Task: estimate the r2SCAN shifted to the HSE06 gap result for Sr3SeF3 in R-3.
Answer: linear absorption coefficient (direct transitions, 589 nm) 13 per μm

Q: What does r2SCAN shifted to the HSE06 gap give for monoclinic Li3 O6 Ru2 in C2/m, no. 12?
A: The linear absorption coefficient (direct transitions, 589 nm) is 15 per μm.

Task: estimate the r2SCAN+U+rVV10 shifted to the HSE06 gap result for RbCuFe2Br8 in C2/m.
Answer: linear absorption coefficient (direct transitions, 589 nm) 22 per μm

Task: estimate the r2SCAN+rVV10 shifted to the HSE06 gap result for orthorhombic Ag1 Fr1 Pu1 S3 in Cmcm, no. 63.
Answer: linear absorption coefficient (direct transitions, 589 nm) 29 per μm